{"compound": "β-Si3N4 (0001) with surface densities of 6.0 nm⁻² for NH2 and 6.0 nm⁻² for NH", "system": "N atom (in AlCl2H5HfN3; bonded to 2 H and Hf) of the adsorbed product of the step Hf-N-H* + AlCl3 → Hf-N-AlCl2* + HCl (earlier: HfCl4 binds at N-H and loses Cl as HCl, then NH3 replaces the grafted group's Cl with NH2, releasing HCl (three times)), adsorbed at a surface density of 0.67 × 10¹⁴ per cm²", "method": "r2SCAN+rVV10", "remark": "the product may have lower forms", "smallest bonded N–H distance [Å]": 1.01, "longest N–H bond [Å]": 1.02, "bond length d(N-Hf) [Å]": 2.15, "z coordinate relative to the highest non-hydrogen atom of the slab without adsorbate [Å]": 2.0}
{"compound": "one Li atom on free-standing monolayer 1T-HfSe2 with two Se vacancies, one in each face and as close as they can be", "method": "HSE06+rVV10 on r2SCAN+rVV10 geometries", "remark": "the same calculation in r2SCAN+rVV10 missed its lab check; the empty opening is metastable", "maximum binding energy over all sites, relative to the free atom (positive = bound) [eV]": 2.44, "ΔETS for atom permeation, referenced to the gas-phase atom [eV]": -1.09, "energy at the global minimum site vs. adatom on the pristine sheet [eV]": 0.19, "ETS for penetration vs. adatom on the pristine sheet [eV]": 1.54}
{"compound": "surface decomposition of N(CH3)3* to CH3N(CH2)CH3* + H* on the Al termination of RuAl(100)", "method": "rev-vdW-DF2", "carbon-hydrogen distance in the activated complex (bond being broken) [Å]": 1.48, "imaginary frequency of the transition state (magnitude, rigid slab) [cm-1]": 1354, "net Bader charge of the adsorbate at the transition state [e]": -0.68, "zero-point vibrational energy correction to the forward reaction barrier [eV]": -0.18}
{"compound": "O-site H (H_O) in a low-density amorphous InGaZnO4 model (5.24 g/cm³)", "system": "charge state -1, H bonded to In (1.75 Å), closest O 2.51 Å away from H", "method": "DFT-r2SCAN", "remark": "a learned potential made the glass; this method's wavenumbers just missed their lab check", "maximum harmonic vibrational wavenumber of H [cm-1]": 1700, "net charge on H by Bader partitioning [e]": -0.43}